Calculated properties

| crystal | space group | system | theory | remark | result |
|---|---|---|---|---|---|
| rutile GeO2 | P42/mnm | Cd on Ge's site | r²SCAN with HSE06 band edges + a polaron self-interaction correction | may be too deep; the host's gap may be too narrow | transition level above valence band (-1/-2) 1.96 eV; transition level below conduction band (-1/-2) 1.79 eV |
| O on B's site beside O on N's site in free-standing monolayer h-BN | - | - | r²SCAN+rVV10 | the same atoms are lower as another defect; such values missed their lab check | transition level above valence band (+1/0) -0.41 eV; transition level relative to the vacuum level (+1/0) -6.45 eV; transition level above valence band (0/-1) 4.10 eV; transition level relative to the vacuum level (0/-1) -1.94 eV |